Simulation summary

Task: estimate the HSE06 result for Mg2MnIn3S8 (C2/m).
Answer: theoretical band gap 0.54 eV

Q: What does HSE06 give for Ba3MnN3 (P6_3/m)?
A: The theoretical band gap is 0.00 eV.

Q: What does HSE06 give for Cu2PtTe6 (P-31m)?
A: The theoretical band gap is 0.00 eV.

Task: estimate the HSE06 result for Na2CeHfTe4 (P2/m).
Answer: theoretical band gap 0.00 eV

Q: What does GW (G₀W₀@r2SCAN) give for NaLi2PO4 (Pnma)?
A: The theoretical band gap is 9.19 eV.

Q: What does HSE06 give for RbKVSeS2 (C2/m)?
A: The theoretical band gap is 1.99 eV.

Task: estimate the r²SCAN result for Nb14WRh (Cmmm).
Answer: theoretical band gap 0.00 eV

Q: What does HSE06 give for PbCuF6 (P-1)?
A: The theoretical band gap is 2.79 eV.

Task: estimate the HSE06 result for Pb5Ga3F19 (I4cm).
Answer: theoretical band gap 6.23 eV

Task: estimate the GW (G₀W₀@r2SCAN) result for strontium metaborate (SrB2O4) (Pbcn).
Answer: theoretical band gap 8.25 eV

Task: estimate the r²SCAN result for NiAuZn2 (P4/mmm).
Answer: theoretical band gap 0.00 eV

Task: estimate the r²SCAN result for Pu3Cl3F5 (P-62m).
Answer: theoretical band gap 0.00 eV

Task: estimate the HSE06 result for PbHg4F10 (I4/m).
Answer: theoretical band gap 2.91 eV

Q: What does HSE06 give for scandium metaphosphate (ScP3O9) (Cc)?
A: The theoretical band gap is 7.39 eV.

Q: What does HSE06 give for Li2Ni3GaO8 (C2/m)?
A: The theoretical band gap is 1.75 eV.

Q: What does HSE06 give for C18H36I20N4 (P-1)?
A: The theoretical band gap is 1.68 eV.